First-principles data

With r2SCAN+rVV10, we obtain for C₄H₁₁N₂O₆P in P2₁, No. 4 a phosphorus electric field gradient (V_zz) of 3.84 ×10²¹ V/m² and a η_Q(P) of 0.26.
With r2SCAN, we obtain for HgRu(SO4)2 in P-1 a S–O nearest-neighbor distance of 1.44 Å, a Ru–O nearest-neighbor distance of 2.00 Å and a Hg–O nearest-neighbor distance of 2.76 Å.
Calculations on C₄H₆N₂O₄ in P1̄, No. 2 with r2SCAN+rVV10 yield a H–N nearest-neighbor distance of 1.01 Å, a C–H nearest-neighbor distance of 1.09 Å and a C–O nearest-neighbor distance of 1.21 Å.
Calculations on Pt₂FeHf in P4/mmm, No. 123 with r2SCAN yield a magnetic polarization J of 0.40 T and a degree of spin polarisation at the Fermi energy of -49 %.